Simulation summary

zinc-blende CdS [F-43m], Si on Cd's site by HSE06 (remark: this charge state isn't settled) -> nearest-neighbor Si-S distance (charge state +2) 2.18 Å, off-center distance of the Si dopant, charge state +2 0.01 Å